DFT results

transition-state theory on r2SCAN+rVV10 predicts that MoCl5 adsorbed on a full inhibitor layer of butyl(dimethylamino)dimethylsilane (bound by SiMe2(nBu)(NMe2) + H* → SiC6H15* + C2H7N; 2.1 per nm²), less one molecule per cell, on amorphous SiO₂ film surface with an areal OH density of 4.1/nm² (1.45 nm² cell, gas at 10 Pa) (remark: not checked against measurements; one patch of a glass that a learned potential made; the slab has a lower form; with estimated vibrations) has a log10(θ) at adsorption-desorption equilibrium for the intact molecule, 400 °C, reactions ignored of -8.5.